We ran LAK ΔSCF on r2SCAN geometries on an O atom (bonded to 3 Hf at 1.99 to 2.31 Å; 2.7 Å from the defect's centre; 4.0 Å into the amorphous HfO2 from the electrode's outer plane) at interstitial O (1.9 Å into the amorphous HfO2 from the electrode's outer plane) in a stack of TiN(001)/amorphous HfO<sub>2</sub>/TiN(001) (remark: atoms' shifts narrowly missed their lab check; one small model of the interface; the stack has a lower, rebuilt form; includes a wider rearrangement of the stack; atoms move off their sites; the shift's zero is unsure by a few tenths of an eV) and found that its O 1s core-level shift relative to the mean binding energy 3 to 5.5 Å from the metal in defect-free amorphous HfO<sub>2</sub> is -0.70 eV. We ran LAK ΔSCF on r2SCAN geometries on an O atom (neighbours Ga at 1.83 Å (which has 4 O), Zn at 1.91 Å (4 O), Zn at 1.95 Å (4 O); 3.77 Å from the defect) at an O vacancy holding one H (charge -1; as H on metal; the missing O was bonded to 4 Zn; nearest metals Zn at 1.8 Å, Zn at 1.8 Å, Zn at 2.0 Å, Zn at 2.2 Å and Ga at 3.1 Å) in amorphous gallium zinc oxide with an atomic Ga:Zn ratio of 1:2 (remark: not checked against measurements; a learned potential made the glass; it may ionize in a larger cell; metals trap two of the electrons, and in HSE06 such forms are almost never as stable as charge +1; without the cell's charged background, about 0.2 eV higher per unit of positive charge) and found that its core-electron binding energy shift ΔCEBE of O 1s from the O mean in the defect-free film is -0.66 eV.